Computed values

Within VASP (PBEsol with hybrid band edges), GaSb:Zn (N_Zn = 10^18.87 cm⁻³, T$_{growth}$ = 400 °C, anion share = 0.8) is found to have a log10 of the holes per cm³ of 18.87, a log10 of the compensating charge per cm³ of 13.21, a log10 of the solubility per cm³ of 20.12 and a supersaturation of -0.428 eV.
Within r2SCAN ΔSCF with a full core hole, the HO–Si–NH–Si(O)(O)–OH dimer configuration (strain = +0.5%) is found to have a O 1s shift of -0.35 eV and a Si 2p shift of the right atom of 3.38 eV.
A (01-15)-oriented surface of Li$_{2}$SrIr [R-3m] was studied in r²SCAN, where its surface energy equals 0.11 J/m2.
NaYO$_{2}$ (sodium yttrium oxide) [R-3m] was studied in an optimally tuned hybrid (PBE-based, with a spin-orbit correction), where its calculated excess of the least direct gap over the band gap, by the optimally tuned hybrid equals 0.00 eV.